1. PdIr2CoGe4 (space group Pm): PET-OMat-S (machine-learned potential) VRH shear modulus G 66.03 GPa, Young's modulus E in the Hill approximation 173.5 GPa, polycrystalline Poisson's ratio ν (Hill average) 0.314, longitudinal sound velocity vl (polycrystalline) 4.652 km/s, polycrystalline shear wave velocity 2.424 km/s, elastic-constant Debye temperature TD 323.7 K
2. Al5B2P2As5 (space group R3m), +2% biaxial strain parallel to (0001): r2SCAN calculated Eg 0.55 eV
3. Pt3MnLa2As4 (space group P-4m2), (001)-layered antiferromagnetic order: r2SCAN net spin moment 0.00 μB per atom
4. FeSc2Mg (space group P4/mmm), +2% biaxial strain parallel to (001): TM V/N 19.3 Å³/atom